| compound | system | method | remark | core-level Hf 4f7/2 binding-energy shift (relative to the substrate's own line) [eV] | initial-state part of the Hf 4f7/2 shift (relative to the substrate's own line) [eV] | final-state (screening) part of the Hf 4f7/2 shift (relative to the substrate's own line) [eV] |
|---|---|---|---|---|---|---|
| fluorinated (-111) facet of m-HfO$_{2}$ (θ_F = 18.3 nm⁻²) | surface Hf atom (bonded to 5 F and 3 O; 2.1 Å below the adsorbate-free surface's top heavy atom; one of 2 alike) beside intact adsorbed TiCl4, surface concentration Γ = 0.76 nm⁻² | r²SCAN ΔSCF on r²SCAN+rVV10 geometries | its lab check passed, but had no case like this; the surface is metastable, as it has a lower form; partly dissociated, with a bond stretched by over 18%; a bond of the surface opens; less sure for a transition metal in a compound | 0.47 | 0.10 | 0.37 |